Simulation summary

crystal	symmetry	case	method	relative total energy (R3m phase taken as zero) [meV per atom]
6H-SiC	P6_3mc, hexagonal	started as P63mc	Vashishta (force field)	-3.31
2H-CdI2	-	-	SevenNet-l3i5+D3(BJ) (machine-learned potential)	-0.61